DFT results

formula, case, theory, remark, result
t-phase ZrO2 (space group P42/nmc) with 3.12 cation% Ca and 6.25 cation% Ta, "relaxed lattice parameters and positions (zero stress), one Zr29Ta2CaO64 SQS, no configurational averaging", DFT (r2SCAN), the same calculation in r2SCAN+rVV10 missed its lab check, "mean strain-clamped static permittivity, electronic plus ionic 55.8; lowest principal static κ at fixed strain 19.6; intermediate principal clamped static permittivity ε^S 68.6; largest principal static dielectric constant at fixed strain 79.2"
ZnO (P63mc) with Sb on 2.78% of the Zn sites (1.2×10²¹ cm⁻³), "periodic array of neutral dopants, at the undoped r2SCAN lattice, site symmetry 3m, no spin-orbit coupling", HSE06 on r2SCAN geometries, "not checked against measurements; another form is close in energy, and other methods may prefer it", "band velocity at E_F normalised to the undoped value after correction for band folding by the dopant array 0.88; band-unfolding weight on the Fermi surface 76 %; antimony admixture in the band at the Fermi energy 6.8 %; Fermi-surface band character from the original atom on the dopant site, before substitution 1.3 %"
"bare Si(100), with buckled dimers (p(2×2))", "C atom (in C3H9Si; bonded to 3 H and Si; one of 3 alike) of reacted SiMe3F (split into C3H9Si (on Si) and F (on Si)), coverage 0.85 per nm²", r2SCAN ΔSCF on r2SCAN+rVV10 geometries, "its lab check passed, but had no case like this; other products may be lower", C 1s XPS binding energy referred to the vacuum level of the surface before adsorption and calibrated to a single measured peak 289.07 eV
free pair of neutral cesium and mercury atoms, "spin-polarized (unrestricted), lowest state found", scalar-relativistic ωB97M-V, unlike r2SCAN's, 2M_S at R = 0.7 Å 5
free-standing (101) slab of tetragonal (P42/nmc) Hf0.5Zr0.5O2 with 5 cation layers, "hkl relative to a 3.6 Å × 3.6 Å × 5.2 Å cell, alternating Hf and Zr cation planes, each surface covered with 3 HCl per 45 Å² cell", one-shot HSE06 on r2SCAN+rVV10 orbitals and geometries, not checked against measurements; it may have no barrier to the lower form; sensitive to the arrangement of H; only metastable; the k-mesh can miss a band edge, electron affinity χ referenced to the bulk CBM on the side with the higher vacuum level 3.59 eV; E_vac − E_CBM(bulk) at the face with the lower vacuum level 3.22 eV
thiophene adsorbed on bare β-Mo2N(001), "molecular adsorption, coverage 0.69 nm⁻²", r2SCAN+rVV10, "the surface is metastable, as it has a lower form", adsorbate net charge from Bader analysis -0.96 e; adsorption-induced work function change -0.08 eV
O vacancy near the amorphous Al2O3/amorphous In3GaZn2O8 interface, "at a depth of 5.2 Å in amorphous Al2O3 from interface 2, 3-fold coordinated by Al", hybrid DFT (HSE06), one site in one model, "total spin magnetic moment (q = 0) 0.00 μB; shortest distance between Al atoms on opposite sides of the vacancy, charge state 0 2.66 Å"
C2/m β-Ga2O3 with 2.78% Cl-for-O substitution (1.6×10²¹ dopants per cm³), "dopants: neutral and periodic, site neighbors: 3 Ga (1 tetrahedral), lattice: undoped r2SCAN, site symmetry: m, SOC: off", HSE06 on r2SCAN geometries, not checked against measurements, number of conduction electrons per impurity atom 1; calculated intrinsic band gap of the host material 4.149 eV
bare Cu(111), "reaction Ru(tmm)(CO)3 → Ru(tmm)(CO)2* + CO* (Ru(tmm)(CO)3 = tricarbonyl(trimethylenemethane)ruthenium) at a full inhibitor layer of 1-hexyne (bound by BuCCH → C6H9* + ½ H2; 6.1 per nm²), 1.48 nm² cell, gas at 10 Pa", transition-state theory on optB88-vdW//r2SCAN+rVV10, "not checked against measurements; a surface atom is drawn up, over an unknown barrier; from a constrained structure, not a true saddle; its electronic state is in doubt; with estimated vibrations", "k_B T² d ln k/dT for the reaction from the adsorbed state at 250 °C 3.19 eV; log10 of the surface reaction rate constant relative to the adsorbed state, k in s⁻¹, T = 250 °C -17.7; base-10 logarithm of the reactive sticking coefficient, 250 °C -32.7"
the gas-phase reaction PdMe2(cod) → PdMe(cod) + Me, "cod: 1,5-cyclooctadiene", PBE0-D3(BJ), -, interatomic distance from palladium to the carbon atom of the leaving ligand in the reactant 2.043 Å; summed Wiberg-Mayer bond order to the departing ligand 0.68; relaxed stretching force constant of the bond being broken 206 N/m; Bader charge of the leaving ligand in the reactant -0.24 e; unrelaxed electronic dissociation energy 284 kJ/mol
gaseous Zn4(OCH2tBu)4(Et)4 in the saturated vapor over solid Zn4(OCH2tBu)4(Et)4, "molecular crystal, space group P42/n, 2 formula units per primitive cell", r2SCAN-D4//rev-vdW-DF2, "the same calculation in rev-vdW-DF2 missed its lab check on differences between like compounds; melting and decomposition are ignored; this method overstates metal-organics' vapor pressures, on average over tenfold; a very soft mode may overstate the entropy and pressure", mole fraction x at the 1 Torr vapor-pressure temperature 0.99
"free-standing ZrO2 slab (parent phase: monoclinic P21/c, orientation: (111), cation layers: 5)", "1×2 surface cell, no adsorbates", r2SCAN+rVV10, not checked against measurements; the k-mesh can miss a band edge, depth of the bulk conduction band minimum below the mean vacuum level of the two faces 3.06 eV